bare Ti(0001), surface Ti atom (bonded to H and 10 Ti, and to O and C of the adsorbate; 0.1 Å above the adsorbate-free surface's top heavy atom) beside reacted acetylacetone (enol) (split into C5H7O (on Ti), O (on Ti) and H (on Ti)), coverage 0.84 per nm² by r²SCAN on r²SCAN+rVV10 geometries (remark: other products may be lower) -> Q_Bader of Ti (ground state) 0.77 e, net Bader charge of the core-ionized titanium atom, core-hole charge included 0.19 e
amorphous ternary oxide containing indium and gallium in a mole ratio of 1 to 1, In atom (with a share of the trapped electrons; neighbours O at 2.07, 2.09, 2.18 and 2.40 Å; nearest metal In at 2.66 Å; 2.68 Å from the defect) at interstitial H (charge -1; as a hydroxyl; nearest metals Ga at 2.3 Å, Ga at 2.6 Å, In at 2.6 Å, Ga at 2.6 Å and In at 2.7 Å) by DFT (r2SCAN) (remark: not checked against measurements; a learned potential made the glass; metals trap two of the electrons, and in HSE06 such forms are almost never as stable as charge +1; includes a lasting rearrangement of the glass; without the cell's charged background, about 0.2 eV higher per unit of positive charge; with the core hole its sign may differ) -> In 1s XPS binding energy shift (initial-state approximation) referenced to the mean of all In sites in the defect-free film -0.02 eV, In 1s binding energy shift in the initial-state approximation, relative to the same atom without the defect 0.00 eV
interstitial H in amorphous In-Sn-Zn-O with an In:Sn:Zn atomic ratio of 3:1:2, mean across sites by HSE06 + transition-state theory with r²SCAN prefactors (remark: a learned potential made the glass; not checked against measurements; only 5 of 18 sites gave a value; in r2SCAN it would probably ionise first at some sites; a larger cell would probably lower r2SCAN's barrier at most sites) -> log10 of the hop rate (s⁻¹) for the lowest-barrier jump of metal-bound H to form a hydroxyl, charge state -1, 100 °C 4.5, log10 of the hop rate (s⁻¹) for the lowest-barrier jump of metal-bound H to form a hydroxyl, charge state -1, 250 °C 6.9, log10 of the hop rate (s⁻¹) for the lowest-barrier jump of metal-bound H to form a hydroxyl, charge state -1, 400 °C 8.3
cassiterite (tin dioxide), cobalt at the tin position, charge -1, spin 2, about D2h symmetry, nucleus: O with 3 Sn at 2.06 to 2.07 Å, 4.65 Å from the atom with the most spin, mean of 2 alike by PBEsol on HSE06 geometries -> isotropic ¹⁷O hyperfine constant A_iso -2.96 MHz, ¹⁷O dipolar hyperfine coupling T (A∥ = a_iso + 2T) -0.43 MHz, C_Q(¹⁷O) 6.47 MHz, integrated spin magnetization in the atom's Voronoi volume 0.012 electrons
interstitial O near the interface of amorphous HfO2 on amorphous In2O3, 1.4 Å into the amorphous In2O3 from interface 1, bonded to 2 In + 1 O at charge +2, bonded to 4 In at charge -2 by HISS (remark: one site in one model; a metastable level in HSE06; the glass itself may hold the carrier; not converged with the cell's size; the same calculation in HSE06 missed its lab check) -> ε(0/-1) − E_VBM, a-In₂O₃ 2.88 eV
amorphous In-Ga oxide (In:Ga = 1:5), O atom (neighbours Ga at 1.79 Å (which has 4 O), In at 2.00 Å (4 O); 2.5 Å from the defect) at an O vacancy (charge +2; the missing O was bonded to 4 Ga; nearest metals Ga at 2.2 Å, Ga at 2.3 Å, Ga at 3.1 Å, Ga at 3.1 Å and Ga at 3.1 Å) by LAK with a full core hole on r²SCAN geometries (remark: such values missed their lab check; a learned potential made the glass; includes a lasting rearrangement of the glass) -> O K-edge NEXAFS onset shift referenced to the same atom without the defect -2.09 eV, O K-edge XAS centroid shift vs. the same atom in the defect-free structure -0.37 eV
(001) face of monoclinic HfO₂, reconstructed while bare and then modified by replacing O with 2 Cl at 2.8 per nm², recoil ejection of HfCl from the surface, outward-normal kick to the whole HfCl group incl. shared ligands, 4 Hf-O, 1 Hf-Cl and 1 Cl-Hf bonds to the surface, Hf 3.39 Å below the highest atom, 1.06 nm² cell, 0 K, one trajectory, 17.78 eV recoil by r²SCAN molecular dynamics (remark: may be off, as the trajectory didn't conserve energy well) -> change in potential energy ΔU at t = 14.46 fs 2.31 eV, change in potential energy ΔU at t = 27.07 fs 4.79 eV, change in potential energy ΔU at t = 44.39 fs 6.73 eV, change in potential energy ΔU at t = 65.39 fs 8.85 eV, change in potential energy ΔU at t = 86.39 fs 10.36 eV, change in potential energy ΔU at t = 112.9 fs 10.61 eV
reaction Ir(cod)* + O* → Ir* + cyclo[CH(O)CH₂CH₂CHCHCH₂CH₂CH]* on Ir(100), cod: 1,5-cyclooctadiene by rev-vdW-DF2 (remark: this method puts whole depositions too far uphill) -> surface reaction energy ΔE, each adsorbate in its own cell 1.00 eV
reaction CH3OH* → CH3* + OH* on Ru(0001) precovered with 1.3 cod per nm², 1.59 nm² cell, cod: 1,5-cyclooctadiene by rev-vdW-DF2 (remark: not checked against measurements) -> surface reaction energy ΔE, each adsorbate in its own cell -0.72 eV
amorphous In-Ga-Zn oxide (In:Ga:Zn = 2:1:2), Zn atom (bonded to 4 O at 1.91 to 2.02 Å) (the 2nd highest in coupling of 3 such), defect-free, quenched sample 6 by HSE06 on r²SCAN geometries (remark: such values missed their lab check; a learned potential made the glass) -> zinc-67 quadrupolar coupling C_Q 15.9 MHz
AbC BaC-stacked SnSSe on HfSe₂, with SnSSe ordered Se-Sn-S from the bottom, stacking order: bottom → top, anions: uppercase, in-plane lattices: strained to match by r²SCAN+rVV10 (remark: not checked against measurements) -> total energy relative to the AbC AcB stacking 11.68 meV per unit cell, d_int (distance between the layers' facing atomic planes) 3.237 Å, Δφ (electrostatic potential in vacuum, above minus below) -348.8 mV, rigid-layer shear mode frequency 11.8 cm^-1, out-of-plane rigid-layer mode frequency 27.6 cm^-1, transferred electron density Δn (bottom layer → top layer) 1.59 ×10¹² cm⁻²
amorphous-phase As₂Se₃, one H2O molecule, lowest-energy solute site in one amorphous cell, centred 1.5 Å from the nearest atom of the solute-free host, minimum solute–host separation r(H–Se) = 2.37 Å by r²SCAN on r²SCAN+rVV10 geometries (remark: not checked against measurements; a learned potential made the glass) -> solution energy E_sol (gas-phase reference, negative = bound) -0.32 eV
MoH2Cp2 adsorbed on Mo(110) precovered with 6.8 O per nm², slab cell with a surface area of 1.75 nm² by rev-vdW-DF2 (remark: this method missed its lab check on clean surfaces; an adsorbate's ring lies on the surface, and has nearly left its metal; an adsorbed state may be short-lived; it may split as it lands) -> change in adsorbate binding energy from the clean surface (positive = weakened, negative = strengthened) 0.67 eV
α-cristobalite SiO₂(101) with 4.9 Q³ silanols/nm², C atom (in C3H10NOSi; bonded to 3 H and N; one of 2 alike) of the adsorbed product of the step O-SiMe2(NMe2)* + H2O → O-SiMe(NMe2)(OH)* + CH4 (earlier: SiMe2(NMe2)2 binds at O-H and loses NMe2 as HNMe2), θ = 0.61 nm⁻² by PBEsol ΔSCF on r²SCAN+rVV10 geometries (remark: not checked against measurements; the product may have lower forms) -> C 1s core-level shift with respect to C bound to 3 H and N in gaseous bis(dimethylamino)dimethylsilane 0.00 eV
Nb(CH₃)₃Cl₂* + H* → Nb(CH₃)₃Cl* + HCl* at the Si-terminated (101̄2) facet of NbSi₂ with 9.8 H per nm² already preadsorbed, slab cell with a surface area of 1.53 nm² by r²SCAN+rVV10//rev-vdW-DF2 (remark: the same calculation in rev-vdW-DF2 missed its lab check on clean surfaces' barriers; the layer rearranges into a higher form than its reference, and a lower one may exist; the barrier may be too low, as DFT didn't follow the whole path; DFT didn't follow the whole path) -> E_act vs. separately adsorbed reactants 1.76 eV
In₂O₃ with an amorphous structure, In atom (bonded to 6 O at 2.11 to 2.35 Å) (the higher in coupling of 2 such), sample 5, generated by quenching, no defect introduced by HSE06 on r²SCAN geometries (remark: such values missed their lab check, which had only other elements; a learned potential made the glass) -> nuclear quadrupole interaction constant C_Q(¹¹⁵In) 215 MHz
monoclinic zirconia, gold at the zirconium position, charge state 0, total spin 1/2, approximate point group C1 by DD-PBE0 on HSE06 geometries (remark: this charge is never the stable one) -> net unpaired spin on all gold atoms combined 0.01 electrons, net unpaired spin on all oxygen atoms combined 1.02 electrons, net unpaired spin on all zirconium atoms combined -0.03 electrons
gallium at the coincidence-lattice interface between the (110) face of Mo and the (0001) face of Ru, substitution at the Mo site under greatest compression, one solute per 1.05 nm², 15:16 surface-cell ratio, relative rotation 24.7°, Ru under 3% and 0.9% strain by DFT (r2SCAN) (remark: not checked against measurements; an idealized interface, with no sites tried inside the Ru) -> energy change on moving the solute from a substitutional site in bulk Mo to the segregation site -0.22 eV
non-crystalline In–Ga–Zn oxide with [In]:[Ga]:[Zn] = 1:4:1, O atom (bonded to 3 Ga; 3.82 Å from the defect) (the lower in coupling of 2 such) at an O vacancy holding two H (charge 0; as two H on metals; the missing O was bonded to 2 Ga and 1 Zn; nearest metals Ga at 1.8 Å, Ga at 2.4 Å, Zn at 2.6 Å, Ga at 3.0 Å and Ga at 3.6 Å) by DFT (r2SCAN) (remark: such values missed their lab check; a learned potential made the glass; includes a lasting rearrangement of the glass) -> ¹⁷O quadrupolar coupling constant C_Q 5.53 MHz, asymmetry parameter η of the electric field gradient tensor 0.43
trigonal diniobium nitride in No. 162, cadmium at the nitrogen position, most stable of the symmetry-inequivalent sites by PBEsol on r²SCAN geometries (remark: not checked against measurements) -> Cd impurity formation energy, referenced to bulk Cd and N₂ 9.71 eV
diffusion of the interstitial H along the coincidence interface of Si-terminated CoSi2(111) with two sheets of graphene, graphene strained by 0.1% and 0.1% to fit a 3:7 surface-cell match at 10.9° rotation by r²SCAN+rVV10 (remark: the same calculation in r2SCAN missed its lab check; an idealized interface) -> segregation energy of the defect from the CoSi₂ lattice interior (negative = trapped at the boundary) -1.43 eV
SiCl3 adsorbed on Si-terminated Mo3Si(110) precovered with 11.8 N per nm², 1.35 nm² cell by RPBE//rev-vdW-DF2 (remark: the same calculation in rev-vdW-DF2 missed its lab check on clean surfaces; the surface itself rearranges; the layer rearranges into a lower form than its reference; may include a further rebuilding of the surface) -> formation energy E_f with respect to gaseous HCl, SiH₄ and H₂ -2.38 eV, change in adsorbate binding energy from the clean surface (positive = weakened, negative = strengthened) 0.18 eV
single aluminum adatom on gold (111) subjected to 3% in-plane biaxial compression by transition-state theory on PBEsol with r²SCAN+rVV10's prefactor (remark: not checked against measurements) -> adatom hop rate per path along the easy diffusion direction at 25 °C 5.2e+10 s⁻¹, adatom hop rate per path along the easy diffusion direction at 100 °C 1.2e+11 s⁻¹
cubic nickel monoaluminide in No. 221, Ir randomly substituted for Ni, mean over directions with stationary atoms, defect-to-lattice-site ratio 2.8:100, or 6% of the nickel positions by LDA + Kubo-Greenwood on PBEsol geometries -> residual electrical resistivity 10.4 μΩ cm, residual electrical resistivity normalized by defect concentration 3.7 μΩ cm per % of sites
aqueous-phase rupture of the Si–O linkage by H2O in tin silicate modeled as the cluster SiF₃-OSn(OH)₃, extra explicit H2O: 3, medium: pure water, mechanism: associative by ωB97M-V/C-PCM//B3LYP-D4 (remark: this method missed its lab check; no saddle was found, so a constrained structure stands in for it; includes the metal's uptake of water; the metal may hold too few waters; forms with a further bridge, which can be much lower, were left out) -> G_rel of the 4th TS (Si–O bond-breaking step, 25 °C, separated reactants as reference) -24.5 kJ mol⁻¹
amorphous ternary oxide containing indium and zinc in a mole ratio of 1 to 3, O atom (bonded to 4 Zn; 2.48 Å from the defect) at two interstitial H from a split H2 (charge 0; as one H on metal and a hydroxyl; the metals nearest to either H are Zn at 1.6 Å, Zn at 2.3 Å, Zn at 2.4 Å, Zn at 2.4 Å and Zn at 2.6 Å) by HSE06 on r²SCAN geometries (remark: such values missed their lab check; a learned potential made the glass) -> ¹⁷O quadrupolar coupling constant C_Q -1.10 MHz
rutile TiO2 with 1 Ga for Ti and 1 interstitial Li in 16 formula units, lowest arrangement found, stress-free, space group Cm, the ideal rutile cell's axes a ≤ b by PBEsol on r²SCAN+rVV10 geometries (remark: not checked against measurements; the rutile cell can't hold a distortion that may lower it) -> mean O Born charge Z* parallel to a -2.85 e, mean Born effective charge Z*_bb of O -2.88 e, mean cc component of the Born effective charge tensor of O -3.54 e, mean Li Born charge Z* parallel to a 1.21 e, mean Born effective charge Z*_bb of Li 1.03 e, mean cc component of the Born effective charge tensor of Li 1.13 e
alpha-AlF₃ (011̄2), 6-fold coordinated site, reaction Al* + 3 F* + 2 N2H4(g) → Al vacancy + AlF3(N2H4)2(g) at a top Al atom (originally bonded to 6 F), 1.92 nm² slab cell by r²SCAN+rVV10 (remark: not checked against measurements) -> overall reaction energy per removed atom 2.73 eV
polar Pca2₁ phase of HfO₂ doped with C on 3.12% of anion sites and compensated by vacancies on 3.12% of O sites, Hf₃₂C₂O₆₀ cell at its equilibrium lattice parameters by DFT (LDA) (remark: not checked against measurements) -> isotropic aggregate bulk modulus, (K_V + K_R)/2 233 GPa, isotropic aggregate shear modulus, (G_V + G_R)/2 111 GPa
amorphous In-Ga-Zn oxide (In:Ga:Zn = 3:1:1), O atom (bonded to 1 In, 1 Ga and 1 Zn; 3.59 Å from the defect) at an O vacancy with one H 2.7 Å away (charge -1; as H on metal; the missing O was bonded to 4 In; the metals nearest to the vacant site are In at 1.9 Å, In at 2.3 Å, In at 2.6 Å, In at 2.7 Å and In at 2.8 Å) by DFT (r2SCAN) (remark: not checked against measurements; a learned potential made the glass; it may ionize in a larger cell; metals trap two of the electrons, and in HSE06 such forms are almost never as stable as charge +1; without the cell's charged background, about 0.2 eV higher per unit of positive charge; with the core hole its sign may differ) -> O 1s XPS binding energy shift (initial-state approximation) referenced to the mean of all O sites in the defect-free film -0.21 eV, O 1s binding energy shift in the initial-state approximation, relative to the same atom without the defect -0.38 eV
bare Ag(111) surface, ordered monolayer of the carboxylic acid C7H6O2 (R-COOH → RCOO* + ½ H2, R = phenyl), Γ = 4.63 molecules nm⁻², 2/cell by r²SCAN+rVV10 on rev-vdW-DF2 geometries (remark: not checked against measurements) -> monolayer formation energy per molecule from the uncoated substrate and the vapor (negative values favorable) -0.92 eV, WF of the uncoated surface 4.53 eV
gallium nitride, gold in an interstitial position, charge 0, spin 1/2, about C1 symmetry, nucleus: N with 4 Ga at 1.93 to 1.98 Å, 3.08 Å from the atom with the most spin by r²SCAN on HSE06 geometries (remark: the sign means little, as η is near 1) -> ¹⁴N nuclear quadrupole coupling constant -0.47 MHz